| crystal | symmetry | system | theory | remark | result |
|---|---|---|---|---|---|
| PtCoFe | I4mm, no. 107 | (100) facet, d_slab = 4.0 Å | MS0 | - | E_vac − EF 4.55 eV |
| Ga4Au2Sc3 | C2/m, no. 12 | (001) facet, d_slab = 21.9 Å | HSE12s | doubtful: it includes the strain energy of another functional's geometry | surface energy γ 1.14 J m-2 |
| Gd2B3C2 | Cmmm | (010) surface, 6.8 Å film | HSE06 hybrid DFT | doubtful: it includes the strain energy of another functional's geometry | surface energy γ 3.38 J m-2 |
| Ga2PdRhLa | P4/nmm, no. 129 | (100) facet, d_slab = 4.3 Å | r2SCAN meta-GGA | - | average nearest-neighbor distance ⟨dNN⟩ 2.496 Å; separation of the film's two opposite outermost atomic planes 3.160 Å; shortest interatomic distance d_min 2.470 Å |
| Hf2CrN3 | Immm | (001) surface, 4.6 Å film | DFT (PBEsol) | - | computed energy band gap 0.00 eV |
| Cu5Rh | R32, no. 155 | (10-10) facet, d_slab = 3.8 Å | HSE12 | - | computed energy band gap 0.00 eV |
| Al6Sr5 | P-6m2, no. 187 | - | r2SCAN meta-GGA | - | density of electronic states g(E) within roughly 0.4 eV on either side of the Fermi level 0.545 states/eV per atom |
| Ag8Ge | I4/mmm, no. 139 | (100) facet, d_slab = 17.2 Å | HSE06 hybrid DFT | - | computed energy band gap 0.00 eV |
| ordered Al1.5Ga2.5C3 | Pm, no. 6 | - | PET-OMat-S (machine-learned potential) | - | ΔHf 0.28 eV per atom |
| ordered Zr0.5Ti0.5Pd | P4/mmm, no. 123 | (110) facet, d_slab = 6.5 Å | r2SCAN meta-GGA | - | average nearest-neighbor distance ⟨dNN⟩ 2.670 Å; separation of the film's two opposite outermost atomic planes 4.563 Å; shortest interatomic distance d_min 2.528 Å |
| SnPdAuAg | P3m1, no. 156 | (11-20) facet, d_slab = 4.6 Å | DFT (PBEsol) | - | surface energy γ 0.92 J m-2 |
| LuLiSTe | P3m1, no. 156 | - | DFT (PBEsol) | - | harmonic mean of the directional hole effective masses 0.322 m₀; arithmetic mean of the Voigt and Reuss shear moduli 15.45 GPa; VRH-averaged elastic modulus E 41.39 GPa; elastic modulus C11 86.14 GPa; elastic modulus C12 28.53 GPa |
| La3CBi | Pm-3m, no. 221 | - | SOGGA | - | cell volume per atom 27.0 Å³ per atom |
| LuScCu2O2S2 | P4mm | - | HSE06 hybrid DFT | - | computed energy band gap 2.60 eV |
| Hf3Si | - | (111) film, about 7 Å thick, with Ti for the outermost Hf | PBEsol+DMFT | - | largest local d moment surviving at long times in the paramagnet 0.415 μ_B; largest instantaneous d-electron local moment 1.706 μ_B; quasiparticle mass enhancement 1.300 |
| Zn4Cu4Hf | I4/mmm, no. 139 | (100) facet, d_slab = 8.4 Å | r2SCAN meta-GGA | doubtful | density of electronic states g(E) within roughly 0.2 eV on either side of the Fermi level 0.298 states/eV per atom |
| Ag2Te3Mo3O16 | C2, no. 5 | neutral O vacancy (V(O)) (site 3 of 8), periodic cell with 24 atoms | GW (G0W0@r2SCAN) | - | computed energy of the lowest unoccupied state relative to the highest occupied state 1.930 eV |
| CaZnIn | P-62m | (10-10) surface, 12.6 Å film | r2SCAN meta-GGA | - | density of electronic states g(E) within roughly 0.2 eV on either side of the Fermi level 0.493 states/eV per atom |
| Al2IrRu3Ti2 | P4/mmm, no. 123 | - | r2SCAN meta-GGA | - | cell length a 3.030 Å; c-axis lattice parameter 12.09 Å |
| Ni5Pd2Pt2 | C2/m, no. 12 | (100) facet, d_slab = 20.8 Å | HISS | doubtful: it includes the strain energy of another functional's geometry | surface energy γ 1.40 J m-2 |
| AgPt2B | R3m, no. 160 | (11-20) facet, d_slab = 6.0 Å | HSE06 hybrid DFT | - | computed energy band gap 0.00 eV |
| MgBa2P2 | Ibam, no. 72 | neutral Li interstitial (Li(i)), 30-atom supercell, elemental reference states | r2SCAN meta-GGA | - | defect formation energy 0.63 eV |
| Ni3Mo | P63/mmc, no. 194 | neutral Ni vacancy (V(Ni)), periodic cell with 24 atoms | HSEsol | - | density of electronic states g(E) within roughly 0.4 eV on either side of the Fermi level 0.644 states/eV per atom |
| Ga3PAs2 | C222, no. 21 | Sn substitutional on Ga (Sn(Ga)) (next to 2 As and 2 P), dopant: Sn, 16.7% | r2SCAN meta-GGA | - | cell length a 5.707 Å; lattice constant b 17.05 Å; c-axis lattice parameter 5.706 Å; average distance from the impurity site to the 4 nearest atoms 2.614 Å; volumetric strain based on volume per atom 5.745 % |
| AlPd8Fe2 | C2/m, no. 12 | - | DFT-LDA | - | density of electronic states g(E) within roughly 0.4 eV on either side of the Fermi level 0.750 states/eV per atom; spin polarisation near the Fermi level -45.43 %; largest on-site spin moment 3.218 μ_B |
| AlLaGe2 | - | thin film exposing the (001) face, film thickness ~7 Å, plane indexed on the ordered lattice | HSE06 hybrid DFT | doubtful: this k-mesh is coarse for a metal | E_vac − EF 3.70 eV |
| gallium(II) sulfide | R-3m, no. 166 | Zn substitutional on S (Zn(S)), 1/14 substitution | vdW-DF2 | - | computed energy of the lowest unoccupied state relative to the highest occupied state 0.000 eV |
| Al6Fe | Cmcm, no. 63 | Pt substitutional on Fe (Pt(Fe)), 1/4 substitution | DFT-LDA | - | density of electronic states g(E) within roughly 0.4 eV on either side of the Fermi level 0.374 states/eV per atom |
| BiGaSr4 | C2/c, no. 15 | - | r2SCAN meta-GGA | - | density of electronic states g(E) within roughly 0.4 eV on either side of the Fermi level 0.615 states/eV per atom |
| InCu4Sr2Ge3 | P-4m2, no. 115 | neutral Cu vacancy (V(Cu)) (site 1 of 3), periodic cell with 30 atoms | r2SCAN meta-GGA | - | density of electronic states g(E) within roughly 0.4 eV on either side of the Fermi level 0.434 states/eV per atom |
| Zn5Co6Hf | Cmmm, no. 65 | (010) facet, d_slab = 6.1 Å | HSE06 hybrid DFT | doubtful: the cells may be in different spin or electronic states, so their differences needn't come from the stated change | E_vac − EF 4.46 eV |
| ZrSc3 | P-6m2, no. 187 | (11-20) facet, d_slab = 6.5 Å | r2SCAN+SOC | doubtful: it includes the strain energy of another functional's geometry | surface energy γ 1.38 J m-2 |